Simulation summary

Within DFT-r2SCAN, Mg2Zn17 in R-3m is found to have a resistivity times mean free path along worst axis of 13.1 ×10⁻¹⁶ Ω m².
LaAgInGa2 in I-4m2 was studied in DFT-r2SCAN, where its mean Bader basin volume (La) equals 23.9 Å³, its mean Bader basin volume (Ag) equals 22.2 Å³, its mean Bader basin volume (In) equals 22.5 Å³ and its mean Bader basin volume (Ga) equals 20.4 Å³.
Zr3Pt3In2Al in Amm2 was studied in DFT-r2SCAN, where its permittivity at 633 nm (ε1) equals 9.3 and its permittivity at 633 nm (ε2) equals 32.
Within DFT-r2SCAN, rhombohedral YOF in R-3m is found to have an electron mass (in the ab plane) of 0.92 m_e.
SrIrGe3 in I4mm was studied in DFT-r2SCAN (remark: metallic, and in good metals electrons carry most of the heat), where its electronic thermal conductivity by Wiedemann Franz at 300 K equals 26 W/(m K), its bulk over shear modulus equals 2.06, its longitudinal sound speed equals 4.37 km/s, its transverse sound speed equals 2.37 km/s, its mean sound speed equals 2.65 km/s, its Debye temperature equals 289 K and its minimum lattice thermal conductivity equals 0.68 W/(m K).
Within DFT-r2SCAN, BaIr2Si9 in C2/c is found to have a shear modulus of 86.5 GPa, a Young's modulus of 213 GPa, a Poisson ratio of 0.23, a density of 6.17 g/cm³, a hydrostatic bulk modulus of 131 GPa and a universal anisotropy index of 0.05.
Zr2PN in P63/mmc was studied in DFT-r2SCAN, where its wavelength (dip in reflectance) equals 520 nm and its reflectance (dip in reflectance) equals 49 %.
KLiZrSe3 in P21/m was studied in r2SCAN+rVV10, where its distance to the next valence band equals 0.00 eV.
Ag3Zn6Ga2 in C2/m was studied in DFT-r2SCAN, where its interband ε2 (0.5 eV) equals 155, its interband ε2 (0.75 eV) equals 114, its interband ε2 (1 eV) equals 72, its interband ε2 (1.25 eV) equals 52, its interband ε2 (1.5 eV) equals 39 and its interband ε2 (2 eV) equals 24.
C6H6NO6P in P21 was studied in r2SCAN+rVV10, where its nearest neighbours (H–O) equals 1.01 Å, its nearest neighbours (C–H) equals 1.08 Å, its nearest neighbours (O–N) equals 1.23 Å, its nearest neighbours (C–C) equals 1.38 Å, its nearest neighbours (C–O) equals 1.39 Å and its nearest neighbours (P–O) equals 1.50 Å.
Au4SnP10 in R3m was studied in DFT-r2SCAN, where its states at the Fermi level equals 0.026 per eV per atom.
Within DFT-r2SCAN, Ba6AuAs in P-31c is found to have a calculated band gap with spin-orbit coupling of 0.00 eV.
Ca2Ir2Zn3Ga in Cm was studied in DFT-r2SCAN, where its field gradient Vzz (Ga) equals 4.71 ×10²¹ V/m², its field gradient's asymmetry (Ga) equals 0.36, its quadrupole coupling size (Ga) equals 19.5 MHz and its highest NQR line (Ga) equals 9.94 MHz.
Mg4InSn3 in Pmmm was studied in DFT-r2SCAN, where its electrons per atom (filled shells, Sn 5p) equals 3.3 and its band centre from the Fermi level (filled shells, Sn 5p) equals -3.03 eV.
Within DFT-r2SCAN, TaNi14Ga in P4/mmm is found to have a states at Fermi level with spin-orbit coupling of 1.03 per eV per atom.
Within DFT-r2SCAN, BaCo2Si2 in I4/mmm is found to have an absorption of a small sphere in water (400 to 700 nm) of 19 μm²/μm³ and an absorption of a small sphere in water (700 to 1350 nm) of 6.9 μm²/μm³.
Within r2SCAN+rVV10, Rb2Nd2PaS6 in C2/m is found to have an electron density of states mass of 1.0 m_e, an effective density of conduction states at 300 K of 2.6e+19 per cm³, a distance to the next conduction band of its spin of 0.06 eV, a distance to the conduction bottom of the other spin of 0.08 eV, a hole mass of 28 m_e and a hole density of states mass of 8.6 m_e.
Within r2SCAN+U+rVV10, K2CrI4 in I4/mmm is found to have a permittivity at 633 nm (ε1) of 3.3 and a permittivity at 633 nm (ε2) of 0.34.
Within DFT-r2SCAN, CoPd4Cu in P4/mmm is found to have a site moments (Co) of 2.28 μB.
Within r2SCAN shifted to the HSE06 gap, Ca3Rh(CN)3 in P63/m is found to have a calculated onset above band gap of 0.83 eV, an onset of direct absorption at 10 per μm of 2.25 eV, a direct absorption at 589 nm of 0.98 per μm and an efficiency of an ideal solar cell 0.5 μm thick by direct absorption of 16.2 %.
Within DFT-r2SCAN, SrZn4Ge3 in P4/mmm is found to have a formation energy of -0.24 eV per atom.
Within DFT-r2SCAN, MgTi2Pd9 in P4/mmm is found to have a unscreened plasma energy of free electrons of 3.55 eV, a least unscreened plasma energy over polarisations of 2.64 eV, a lowest plasmon of 8.72 eV, a plasmonic quality −ε1/ε2 at 633 nm of 0.14, a sunlight absorbed by an opaque piece of 38 % and a daylight through a 10 nm film of 14 %.
Within DFT-r2SCAN, La2PtSi2 in C2/m is found to have a plasma frequency of 1.90 eV, a rms Fermi velocity of 2.76 ×10⁵ m/s, a resistivity times mean free path of 41.4 ×10⁻¹⁶ Ω m², a lowest plasma frequency of 1.49 eV, a highest plasma frequency of 2.11 eV and a resistivity times mean free path along best axis of 34.6 ×10⁻¹⁶ Ω m².
Within r2SCAN+U, CaMg14VO16 in P4/mmm is found to have a gap slope with pressure of 40.3 meV/GPa, a calculated gap slope with log volume of -6.55 eV, a log moment slope with log volume of 0.08 and a hydrostatic bulk modulus of 162 GPa.